First-principles data

Within r²SCAN, CaRh2B2 in I4/mmm, no. 139 is found to have an electric field gradient Vzz at B of 1.11 ×10²¹ V/m², an asymmetry parameter of the electric field gradient at B of 0.00, an absolute value of eQV_zz/h at the boron nucleus of 1.09 MHz and a highest NQR transition frequency for B of 0.546 MHz.
lanthanum gallate in P4/mbm, no. 127 was studied in r²SCAN, where its electric field gradient Vzz at La equals 18.2 ×10²¹ V/m², its asymmetry parameter of the electric field gradient at La equals 0.16, its absolute value of eQV_zz/h at the lanthanum nucleus equals 90.5 MHz, its highest NQR transition frequency for La equals 19.3 MHz, its electric field gradient Vzz at Ga equals 0.45 ×10²¹ V/m² and its asymmetry parameter of the electric field gradient at Ga equals 0.00.
Ca2NiIr4P3 in P-4m2, no. 115 was studied in r²SCAN, where its electric field gradient Vzz at Ca equals -0.95 ×10²¹ V/m², its asymmetry parameter of the electric field gradient at Ca equals 0.84, its absolute value of eQV_zz/h at the calcium nucleus equals 0.942 MHz, its highest NQR transition frequency for Ca equals 0.187 MHz, its electric field gradient Vzz at Ni equals 1.31 ×10²¹ V/m² and its asymmetry parameter of the electric field gradient at Ni equals 0.00.
Within r²SCAN, Sc4SnSbO in Cmcm, no. 63 is found to have an electric field gradient Vzz at Sn of -1.68 ×10²¹ V/m², an asymmetry parameter of the electric field gradient at Sn of 0.18, an electric field gradient Vzz at Sb of -0.99 ×10²¹ V/m², an asymmetry parameter of the electric field gradient at Sb of 0.20, an absolute value of eQV_zz/h at the antimony nucleus of 13.0 MHz and a highest NQR transition frequency for Sb of 3.87 MHz.
Within r²SCAN, CeNiSn in P63/mmc, no. 194 is found to have an electric field gradient Vzz at Ni of 6.53 ×10²¹ V/m², an asymmetry parameter of the electric field gradient at Ni of 0.02, an absolute value of eQV_zz/h at the nickel nucleus of 25.6 MHz, a highest NQR transition frequency for Ni of 12.8 MHz, an electric field gradient Vzz at Sn of 15.8 ×10²¹ V/m² and an asymmetry parameter of the electric field gradient at Sn of 0.00.
Within r²SCAN, SrAg2GaF8 in P2/m, no. 10 is found to have an electric field gradient Vzz at Ag of -9.45 ×10²¹ V/m², an asymmetry parameter of the electric field gradient at Ag of 0.60, an electric field gradient Vzz at Sr of 8.13 ×10²¹ V/m², an asymmetry parameter of the electric field gradient at Sr of 0.62, an absolute value of eQV_zz/h at the strontium nucleus of 60.0 MHz and a highest NQR transition frequency for Sr of 9.68 MHz.
Within r²SCAN, ScMgIn2 in P4/mmm, no. 123 is found to have an electric field gradient Vzz at Sc of -0.39 ×10²¹ V/m², an asymmetry parameter of the electric field gradient at Sc of 0.00, an absolute value of eQV_zz/h at the scandium nucleus of 2.07 MHz, a highest NQR transition frequency for Sc of 0.443 MHz, an electric field gradient Vzz at Mg of 0.69 ×10²¹ V/m² and an asymmetry parameter of the electric field gradient at Mg of 0.00.
Y3Pd2AgIn3 in P-62m, no. 189 was studied in r²SCAN, where its electric field gradient Vzz at Ag equals 5.26 ×10²¹ V/m², its asymmetry parameter of the electric field gradient at Ag equals 0.00, its electric field gradient Vzz at In equals -10.8 ×10²¹ V/m², its asymmetry parameter of the electric field gradient at In equals 0.35, its absolute value of eQV_zz/h at the indium nucleus equals 202 MHz and its highest NQR transition frequency for In equals 33.4 MHz.
Within r²SCAN, Ni2PtCu in I4/mmm is found to have an electric field gradient Vzz at Ni of -0.53 ×10²¹ V/m², an asymmetry parameter of the electric field gradient at Ni of 0.00, an absolute value of eQV_zz/h at the nickel nucleus of 2.08 MHz, a highest NQR transition frequency for Ni of 1.04 MHz, an electric field gradient Vzz at Cu of 2.78 ×10²¹ V/m² and an asymmetry parameter of the electric field gradient at Cu of 0.00.
Within r2SCAN+U, KTl2UBr6 in R3, no. 146 is found to have an electric field gradient Vzz at K of 0.53 ×10²¹ V/m², an asymmetry parameter of the electric field gradient at K of 0.00, an absolute value of eQV_zz/h at the potassium nucleus of 0.772 MHz and a highest NQR transition frequency for K of 0.386 MHz.
Within r²SCAN, La2Ag5Ga3 in Ibam, no. 72 is found to have an electric field gradient Vzz at La of 5.38 ×10²¹ V/m², an asymmetry parameter of the electric field gradient at La of 0.15, an absolute value of eQV_zz/h at the lanthanum nucleus of 26.8 MHz and a highest NQR transition frequency for La of 5.73 MHz.
Within r²SCAN, CaNbO3 in R3c is found to have an electric field gradient Vzz at Ca of 2.99 ×10²¹ V/m², an asymmetry parameter of the electric field gradient at Ca of 0.00, an absolute value of eQV_zz/h at the calcium nucleus of 2.95 MHz, a highest NQR transition frequency for Ca of 0.633 MHz, an electric field gradient Vzz at Nb of 0.70 ×10²¹ V/m² and an asymmetry parameter of the electric field gradient at Nb of 0.00.
Within r²SCAN, MgNbMn4 in F-43m, no. 216 is found to have an electric field gradient Vzz at Mg of -0.11 ×10²¹ V/m², an asymmetry parameter of the electric field gradient at Mg of 0.00, an absolute value of eQV_zz/h at the magnesium nucleus of 0.546 MHz, a highest NQR transition frequency for Mg of 0.164 MHz, an electric field gradient Vzz at Nb of -3.86 ×10²¹ V/m² and an asymmetry parameter of the electric field gradient at Nb of 0.00.
Rb3NaHg2H8 in P-3m1, no. 164 was studied in r²SCAN, where its electric field gradient Vzz at Na equals -0.23 ×10²¹ V/m², its asymmetry parameter of the electric field gradient at Na equals 0.00, its absolute value of eQV_zz/h at the sodium nucleus equals 0.567 MHz and its highest NQR transition frequency for Na equals 0.283 MHz.
InGeAsS in P3m1, no. 156 was studied in r2SCAN+rVV10, where its electric field gradient Vzz at In equals -11.2 ×10²¹ V/m², its asymmetry parameter of the electric field gradient at In equals 0.00, its absolute value of eQV_zz/h at the indium nucleus equals 210 MHz, its highest NQR transition frequency for In equals 34.9 MHz, its electric field gradient Vzz at Ge equals -2.66 ×10²¹ V/m² and its asymmetry parameter of the electric field gradient at Ge equals 0.00.
AgIn3Bi in P21/m was studied in r2SCAN+rVV10, where its electric field gradient Vzz at Ag equals 3.39 ×10²¹ V/m², its asymmetry parameter of the electric field gradient at Ag equals 0.99, its electric field gradient Vzz at Bi equals 24.1 ×10²¹ V/m², its asymmetry parameter of the electric field gradient at Bi equals 0.90, its absolute value of eQV_zz/h at the bismuth nucleus equals 246 MHz and its highest NQR transition frequency for Bi equals 38.2 MHz.
LaFeRuP2 in I-4m2, no. 119 was studied in r²SCAN, where its electric field gradient Vzz at La equals -5.57 ×10²¹ V/m², its asymmetry parameter of the electric field gradient at La equals 0.03, its absolute value of eQV_zz/h at the lanthanum nucleus equals 27.8 MHz, its highest NQR transition frequency for La equals 5.95 MHz, its electric field gradient Vzz at Fe equals 0.92 ×10²¹ V/m² and its asymmetry parameter of the electric field gradient at Fe equals 0.08.
Ba6AsP3 in R3 was studied in r2SCAN+rVV10, where its electric field gradient Vzz at As equals 2.20 ×10²¹ V/m², its asymmetry parameter of the electric field gradient at As equals 0.00, its absolute value of eQV_zz/h at the arsenic nucleus equals 16.5 MHz and its highest NQR transition frequency for As equals 8.26 MHz.
Within r2SCAN+rVV10, La3CuGeSe7 in P63, no. 173 is found to have an electric field gradient Vzz at La of -7.62 ×10²¹ V/m², an asymmetry parameter of the electric field gradient at La of 0.88, an absolute value of eQV_zz/h at the lanthanum nucleus of 38.0 MHz, a highest NQR transition frequency for La of 7.45 MHz, an electric field gradient Vzz at Cu of 6.88 ×10²¹ V/m² and an asymmetry parameter of the electric field gradient at Cu of 0.00.
Within r²SCAN, AgCO2N3 in Pbcm is found to have an electric field gradient Vzz at Ag of -17.0 ×10²¹ V/m², an asymmetry parameter of the electric field gradient at Ag of 0.61, an electric field gradient Vzz at C of -2.62 ×10²¹ V/m² and an asymmetry parameter of the electric field gradient at C of 0.07.
NaCoF3 in Pnma, no. 62 was studied in r2SCAN+U, where its electric field gradient Vzz at Na equals -0.69 ×10²¹ V/m², its asymmetry parameter of the electric field gradient at Na equals 0.47, its absolute value of eQV_zz/h at the sodium nucleus equals 1.75 MHz, its highest NQR transition frequency for Na equals 0.905 MHz, its electric field gradient Vzz at Co equals 9.54 ×10²¹ V/m² and its asymmetry parameter of the electric field gradient at Co equals 0.32.
green phase BaTm2CuO5 was studied in r2SCAN+U, where its electric field gradient Vzz at Ba equals 11.4 ×10²¹ V/m², its asymmetry parameter of the electric field gradient at Ba equals 0.15, its absolute value of eQV_zz/h at the barium nucleus equals 64.8 MHz, its highest NQR transition frequency for Ba equals 32.5 MHz, its electric field gradient Vzz at Cu equals -13.4 ×10²¹ V/m² and its asymmetry parameter of the electric field gradient at Cu equals 0.02.
Within r²SCAN, LaFe2Co2B in Cmm2, no. 35 is found to have an electric field gradient Vzz at B of -0.08 ×10²¹ V/m², an asymmetry parameter of the electric field gradient at B of 0.11, an absolute value of eQV_zz/h at the boron nucleus of 0.075 MHz and a highest NQR transition frequency for B of 0.038 MHz.
Sr2FeO4 in P21/c was studied in r2SCAN+U, where its electric field gradient Vzz at Fe equals 2.85 ×10²¹ V/m² and its asymmetry parameter of the electric field gradient at Fe equals 0.15.